DFT results

A surface Ge atom (bonded to 3 Ge, and to N of the adsorbate; 0.6 Å below the adsorbate-free surface's top heavy atom; one of 2 alike) beside intact adsorbed Ti(NMe2)4 on pristine p(2×2)-reconstructed Ge(100) with buckled dimers (coverage 0.78 per nm²) was studied in PBEsol ΔSCF on r²SCAN+rVV10 geometries (remark: its lab check passed, but had no case like this; a 3p hole stands in for the 3d one), where its EB(Ge 3d5/2) (adsorbate-free surface E_vac = 0, calibrated to one experimental line) equals 33.93 eV and its Ge 3d5/2 binding energy shift relative to the substrate peak equals 0.10 eV. Within rev-vdW-DF2//r²SCAN+rVV10, the reaction Si2H5* → SiH(SiH3)* + H* (decomposition of an adsorbed fragment; the group's H moves to a surface Si atom that is two bonds from its site, and its Si atom bonds to a surface Si atom that is two bonds from its site) at the two atoms of one dimer (Si-Si2H5 and Si-H) on otherwise bare Si(001)-(2×1) (2.36 nm² cell) (remark: not checked against measurements; a bare dimer is flat rather than buckled in some state; other bonds change too; the reference surface relaxed to a lower form) is found to have a ΔrE of -0.29 eV. Sn replacing Nb in ferroelectric LiNbO3 was studied in r2SCAN meta-GGA, where its number of unpaired electrons in the +2 charge state equals 1, its number of unpaired electrons in the +1 charge state equals 0.0 and its Sn local moment for q = +2 (PAW sphere) equals -0.01 μ_B. Within RPBE on rescaled r²SCAN geometries, He trapped at a vacancy of Os in OsAl [Pm-3m] (He next to 8 Al and 6 Os, including the vacancy's formation, He taken from He gas, removed Os referred to the pure element) (remark: not checked against measurements) is found to have an energy of solution ΔE_sol (ZPE not included) of 2.91 eV and a solution energy E_sol with r²SCAN ZPE of 2.99 eV.